- Si2N2O (Cmc21), Bi on Si's site, charge 0, spin 1/2, about C1 symmetry, nucleus: Si with 1 O at 1.63 Å and 3 N at 1.68 to 1.72 Å, 4.67 Å from the atom with the most spin: DD-PBE0 on HSE06 geometries spin-up minus spin-down electron count in the atom's Voronoi cell 0.003 electrons
- an adlayer of acac on Al-terminated Ni2Al3(10-11), 1.21 nm² cell, acac: acetylacetonate: RPBE//rev-vdW-DF2 (remark: not checked against measurements) mean formation energy per adsorbate at 0.8 per nm², referenced to CH4(g), H2O(g) and H2(g) 4.36 eV, mean formation energy per adsorbate at 1.7 per nm², referenced to CH4(g), H2O(g) and H2(g) 4.45 eV, mean formation energy per adsorbate at 2.5 per nm², referenced to CH4(g), H2O(g) and H2(g) 4.62 eV, mean formation energy per adsorbate at 3.3 per nm², referenced to CH4(g), H2O(g) and H2(g) 5.05 eV
- N vacancy complexed with OH near the Si3N4-Si(001) interface, 0.1 Å deep in Si, measured from interface 1: HSE06 (remark: one site in one model; one charge is only metastable; the passivant doesn't stay bonded at the defect; this method missed its lab check) thermodynamic transition level ε(+2/0) relative to the Si valence band maximum -0.16 eV, thermodynamic transition level ε(+1/0) relative to the Si valence band maximum -0.62 eV, thermodynamic transition level ε(0/-1) relative to the Si valence band maximum 2.56 eV, thermodynamic transition level ε(0/-2) relative to the Si valence band maximum 2.03 eV, thermodynamic transition level ε(-1/-2) relative to the Si valence band maximum 1.49 eV
- interstitial O near the interface of SiO2 on Si0.75Ge0.25(001) strained to Si, 0.1 Å into the Si0.75Ge0.25 from interface 1, bonded to 2 Si at charge 0, bonded to 2 Si at charge -2: TASK (remark: one site in one model; a metastable level in HSE06; its rebonding leaves an atom further out short of a bond; the same calculation in HSE06 missed its lab check) Fermi level position above the Si0.75Ge0.25 VBM where the stable charge state changes between -1 and -2 0.66 eV
- unmodified platinum (111), ordered monolayer of the phosphonic acid C8H19O3P (R-PO(OH)2 → RPO3H* + ½ H2, R = octyl), 2-molecule cell, 4.28 molecules/nm²: rev-vdW-DF2 (remark: not checked against measurements) work function of the bare surface 5.99 eV
- near-interface S_C–H complex in the SiO2/4H-SiC(11-20) system, d = 2.2 Å into 4H-SiC from interface 1: r2SCAN (remark: one site in one model; the same calculation in HSE06 missed its lab check) thermodynamic charge-state transition energy (+1/-1) measured from the valence band top of 4H-SiC 2.44 eV
- InGaZnO4 (P2/m), F_i–Al_Ga complex, cation-ordered structure, total magnetic moment 2 μB for q = +1 and 1 μB for q = 0: HISS (remark: the same atoms are lower as another defect; this method missed its lab check) (0/+) thermodynamic transition level above the valence band edge 0.92 eV, (0/+) thermodynamic transition level below the conduction band edge 3.13 eV
- fourth transition state in the aqueous cleavage of the Si-N bond of SiF2-NH in the ring SiF2NH(SiH2NH)3 (a cluster model of silicon nitride) by water, 3 further explicit waters, in pure water, associative path; at this point: Si-N breaks: ωB97M-V/SMD//B3LYP-D4 Wiberg bond index of the Si–N bond to the leaving group 0.20, q_IAO(central Si) 1.94 e, IAO charge q(N) of the leaving atom -0.98 e
- CoSi (P213), interstitial N, under 1 bar of N2, if no compound forms: r2SCAN+rVV10 on rescaled r2SCAN geometries (remark: not checked against measurements) base-10 logarithm of the solid solubility of nitrogen at 100 °C in atoms per matrix atom -42.9, base-10 logarithm of the solid solubility of nitrogen at 400 °C in atoms per matrix atom -25.8, base-10 logarithm of the solid solubility of nitrogen at 800 °C in atoms per matrix atom -17.8
- amorphous InGaZnO_x (In/Ga/Zn molar ratio 5/1/6), H atom (of a hydroxyl; nearest O at 0.996 and 1.68 Å; its O has In at 2.24 Å (which has 6 O), In at 2.28 Å (6 O), In at 2.34 Å (6 O)) at interstitial H (charge +1; as a hydroxyl; nearest metals Zn at 2.4 Å, In at 2.5 Å, In at 2.6 Å, In at 2.7 Å and In at 3.0 Å): r2SCAN (remark: such values missed their lab check, which had only other elements; a learned potential made the glass; the structure isn't a minimum in HSE06) ²H QCC (C_Q) 0.201 MHz, asymmetry ηQ of the quadrupole coupling tensor 0.01
- elementary step AlH2(CH3)* → AlH2* + CH3* on RuAl(110) with mixed Al/Ru termination: harmonic transition-state theory on optB88-vdW//rev-vdW-DF2 (remark: the same calculation in rev-vdW-DF2 missed its lab check on barriers; a bond is so stretched that an adsorbate may be little more than its pieces; the barrier may be far too high, as the path may not begin at the reactant's lowest pose; no saddle, as the path falls straight to the products) log10 kf(200 °C) in s⁻¹ -0.8, log10 kf(300 °C) in s⁻¹ 1.4, log10 kf(400 °C) in s⁻¹ 2.9
- non-crystalline Ga-Zn oxide of metal composition Ga:Zn = 5:1, O atom (bonded to 3 Ga; 2.81 Å from the defect) at interstitial H (charge -1; as H on metal; nearest metals Ga at 1.6 Å, Ga at 2.3 Å, Ga at 2.8 Å, Ga at 2.9 Å and Zn at 3.0 Å): LAK on r2SCAN geometries (remark: such values missed their lab check; a learned potential made the glass; usually not the lowest form at this charge) ¹⁷O NMR quadrupolar coupling parameter C_Q 5.43 MHz
- NaCl-type SrO–BaO superlattice with (111) orientation, layers 3 and 1 cation planes thick, unstressed R-3m cell, pseudo-cubic axes ordered a ≤ b ≤ c, one domain at 0 K, strain held fixed: PBEsol (remark: not checked against measurements) relative permittivity perpendicular to the layers, evaluated between ±1 MV/cm 25.8, field-induced out-of-plane polarization at 1 MV/cm 2.20 μC/cm², energy storage density at 1 MV/cm perpendicular to the layers 1.11 J/cm³
- amorphous SiO2 bearing 4.1 OH groups per square nanometer, C atom (in C3H7O2V; bonded to H, O and 2 C) of the adsorbed product of the step O-H* + O-VO(OiPr)2* → (O)2VO(OiPr)* + iPrOH (earlier: VO(OiPr)3 binds at O-H and loses OiPr as iPrOH), 0.69 nm⁻² coverage: HSE06 ΔSCF on r2SCAN+rVV10 geometries (remark: not checked against measurements; one small patch, and a learned potential made the glass; the surface is metastable, as it has a lower form; the product may have lower forms) core-level C 1s binding-energy shift (relative to C bonded to H, O and 2 C in gaseous VO(OiPr)3) 0.56 eV
- the gas-phase ion-pair formation e⁻ + BMe3(NHMe2) → BMe2(NHMe2)⁺ + CH3⁻ + e⁻: CCSD(T)//ωB97X-D3(BJ) (remark: not checked against measurements) thermodynamic energy threshold E_thr at 0 K 8.32 eV
- theta-Al2O3 (C2/m), Si_Al–Ga_Al complex, charge +1, C1 symmetry, atom: the defect's Si, with 4 O as neighbours: r2SCAN ωE (stiffest axis, all other atoms clamped) 682 cm-1, ν̃_E (intermediate-stiffness axis, all other atoms fixed) 657 cm-1, lowest principal Einstein frequency of the atom with the rest of the lattice held fixed 611 cm-1
- amorphous InGaZnO_x (In/Ga/Zn molar ratio 1/3/6), Zn atom (neighbours O at 1.94, 1.97 and 2.05 Å; H at 1.62 Å; nearest metal Ga at 3.10 Å; 1.62 Å from the defect) at an O vacancy with one H 3.6 Å away (charge -1; as H on metal; the missing O was bonded to 4 Zn; the metals nearest to the vacant site are Zn at 1.6 Å, In at 1.6 Å, Zn at 1.9 Å, Zn at 3.3 Å and Zn at 3.5 Å): r2SCAN (remark: not checked against measurements; a learned potential made the glass; metals trap two of the electrons, and in HSE06 such forms are almost never as stable as charge +1; without the cell's charged background, about 0.2 eV higher per unit of positive charge; with the core hole its sign may differ) Zn 1s binding energy shift without final-state effects, relative to the Zn average in the defect-free film 0.17 eV, initial-state Zn 1s core-level binding energy shift relative to the same atom in the defect-free structure 0.38 eV
- bare rutile TiO2(110), ordered monolayer of the carboxylic acid C19H38O2 (R-COOH → RCOO* + H*, R = octadecyl, H* on a surface anion), 3.49 molecules per nm², 2 per cell: rev-vdW-DF2 (remark: this kind of calculation missed its lab check; sensitive to the slab's thickness) monolayer height, measured from the uncoated surface's highest atom to the molecules' highest atom with H omitted 15.8 angstrom
- rutile GeO2, point defect Zn_Ge, net magnetization 1 μB (q = -1), 0 μB (q = -2): HSE06 mass-weighted displacement ΔQ between charge states -1 and -2 0.94 amu^½ Å, maximum atomic displacement between charge states -1 and -2 0.06 angstrom
- V_O near the SiO2/relaxed Si0.25Ge0.75(001) interface, at a depth of 0.0 Å in amorphous SiO2 from interface 1: r2SCAN (remark: one site in one model; shallow levels aren't counted) thermodynamically stable charge state for all Fermi levels in the Si0.25Ge0.75 gap 0.00 e
- aqueous Zr(OH)3-OZr(OH)3 + HF reaction (Zr–O cleavage, ZrO2 cluster model), 6 additional explicit waters, etchant concentration 1 mol L⁻¹, via initial coordination of the entering ligand to the metal, not the lowest route located: LC-ωPBE-D3(BJ)/SMD//B3LYP-D4 (remark: this method missed its lab check; the vibrations don't confirm a saddle; the metal has fewer neighbors than in many solids, so may react far more easily than its film; the metal may hold too few waters; ωB97M-V's barriers on metals are below measured ones; forms with a further bridge, which can be much lower, were left out) Gibbs energy of activation at 25 °C taken as the largest increase from the reactants or any preceding minimum 46.3 kJ/mol
- NbN(100), starting from the clean surface, with 10.3 N per nm² each exchanged for 3 F, removal of one surface atom as NF3(g), surface area of 0.78 nm² per cell: r2SCAN+rVV10 (remark: not checked against measurements; a rebuilt layer, which a real surface needn't reach; an upper bound; the slab may be too thin) ΔE_removal at the most favorable site found, with any ligands drawn from the surface 14.62 eV
- Re (P63/mmc), self-supporting film (orientation (10-10), thickness 1.91 nm), conduction along [1-210] at 300 K, 16 layers of atoms, each face ending in Re and cut 0.80 Å above the layer beneath: PBEsol on rescaled r2SCAN geometries (remark: not checked against measurements) ballistic conductance per unit width G/W 25.7 G₀/nm, ballistic conductance per unit cross-sectional area 1.04 ×10¹⁵ S/m², area-normalized ballistic conductance relative to bulk 0.903, ratio of electrical conductivity to that of the bulk for a common constant relaxation time 0.733
- structurally amorphous Ru65Mo35, amorphized by a melt-quench cycle: r2SCAN on PBEsol geometries (remark: a learned potential made the glass) approximate Ru contribution to the projected density of states at the Fermi level 69 %, approximate Mo contribution to the projected density of states at the Fermi level 31 %
- gaseous Zn(acac)2, name: bis(acetylacetonato)zinc: binary-encounter-Bethe (BEB) theory on G0W0 levels//ωB97X-D3(BJ) (remark: not checked against measurements) total ionisation cross section σ_ion for 10 eV electrons 0.443 Å², total ionisation cross section σ_ion for 12 eV electrons 1.46 Å², total ionisation cross section σ_ion for 15 eV electrons 3.98 Å², total ionisation cross section σ_ion for 20 eV electrons 10.4 Å², total ionisation cross section σ_ion for 30 eV electrons 20.4 Å², total ionisation cross section σ_ion for 50 eV electrons 29.7 Å²
- gas-phase dissociative electron attachment e⁻ + Ti(MeCp)H3 → Ti(MeCp)H2⁻ + H: CCSD(T)//ωB97X-D3(BJ) (remark: not checked against measurements; some of this molecule's thresholds have a large triples correction) thermodynamic energy threshold E_thr at 0 K 1.71 eV
- amorphous Ga-Zn oxide (Ga:Zn = 1:1), O atom (bonded to 1 Ga and 3 Zn; 3.19 Å from the defect) at an O vacancy (charge +2; the missing O was bonded to 1 Ga and 3 Zn; nearest metals Ga at 2.1 Å, Zn at 2.7 Å, Zn at 2.8 Å, Zn at 2.9 Å and Ga at 3.2 Å): r2SCAN (remark: such values missed their lab check; a learned potential made the glass; includes a lasting rearrangement of the glass) ¹⁷O NMR quadrupolar coupling parameter C_Q 2.16 MHz, asymmetry ηQ of the quadrupole coupling tensor 0.73
- monoclinic HfO2 (P21/c), S on O's site next to Ta on Hf's site, charge 0, spin 1/2, on the O site with 3 Hf at a mean 2.08 Å, about C1 symmetry, nucleus: S with 1 Ta at 2.32 Å, 2 Hf at 2.38 to 2.53 Å and 1 O at 2.66 Å, part of the defect, 2.32 Å from the atom with the most spin: r2SCAN on HSE06 geometries (remark: the isotropic part lacks core polarization) isotropic component of the sulfur-33 hyperfine interaction -6.43 MHz, ³³S anisotropic hf interaction constant b (A_parallel = a_iso + 2b) 1.16 MHz
- shorted parallel-plate capacitor made of (0001)-oriented WZ Ga0.67Sc0.33N and (111)-oriented, hafnium-terminated HfN electrodes, 8 cation monolayers, zigzag-chain minority-cation order, rs-HfN epitaxially strained to the film, single-domain state: r2SCAN+rVV10 (remark: not checked against measurements; an interface reacted) Pz(film center)/Pz(bulk) 101 %
- interstitial C near the interface of Al2O3 on 4H-SiC(0001), 3.1 Å into the amorphous Al2O3 from interface 1, the Si face, (0001), of 4H-SiC against Al2O3, bonded to 1 Al + 2 O at charge +2, bonded to 4 Al at charge -4: HSE06 (remark: one site in one model; a metastable level; includes a wider rearrangement of the stack; the defect moves or rebonds away from this site; its depth differs with its charge; this method missed its lab check) thermodynamic charge-state transition energy (-2/-3) measured from the valence band top of 4H-SiC 1.31 eV, (-2/-3) level below EC of 4H-SiC 1.83 eV, -2/-3 CTL referenced to the VBM of amorphous Al2O3 3.20 eV, Ec − E(-2/-3), amorphous Al2O3 2.23 eV
- free-standing (100) slab of polar orthorhombic (Pca21) HfO2 with 6 cation layers, calcium substituted for hafnium in the second cation layer, 1 Ca and 1 oxygen vacancy per 51 Å² (1×2) cell, bare surfaces, polar axis along c: r2SCAN+rVV10 (remark: not checked against measurements; includes a move of the O vacancy to the surface; the k-mesh can miss a band edge) vacuum level on the side nearer the dopants minus the valence band edge energy 7.52 eV, ionization energy at the surface far from the dopants 7.67 eV, electron affinity (E_vac − EC), near-dopant face 3.21 eV, depth of the conduction band minimum below the vacuum level of the far face 3.36 eV, calculated bandgap (counting any surface states) 4.31 eV
- amorphous InGaZnO_x (In/Ga/Zn molar ratio 3/2/1), O atom (bonded to 2 In and 2 Ga; 2.68 Å from the defect) at an O vacancy holding two H (charge +2; as one H on metal and a hydroxyl; the missing O was bonded to 2 In and 2 Ga; nearest metals Ga at 1.7 Å, In at 2.3 Å, In at 2.4 Å, Ga at 2.6 Å and In at 3.5 Å): r2SCAN (remark: such values missed their lab check; a learned potential made the glass) ¹⁷O NMR quadrupolar coupling parameter C_Q 3.64 MHz, asymmetry ηQ of the quadrupole coupling tensor 0.75